DFT results

| Compound | Case | Theory | Remark | s-projected atomic spin population (PAW sphere) [electrons] | p component of the local spin magnetization in the PAW sphere [electrons] | Atomic d spin population ρ$_d$ within the PAW radius [electrons] |
|---|---|---|---|---|---|---|
| underdense amorphous InGaZnO$_4$ of density 4.75 g/cm³ | In atom (neighbours O at 2.05, 2.11, 2.19, 2.23 and 2.34 Å; H at 2.13 Å; nearest metal Zn at 3.01 Å; 2.13 Å from the defect) at an O vacancy holding one H (charge 0; as H on metal; the missing O was bonded to 2 In and 1 Zn; nearest metals In at 2.1 Å, Zn at 2.2 Å, In at 2.4 Å, Ga at 3.1 Å and Ga at 3.8 Å) | LAK on r²SCAN geometries | a learned potential made the glass; it may ionize in a larger cell; this form is never the stable one in HSE06 | 0.005 | 0.006 | 0.002 |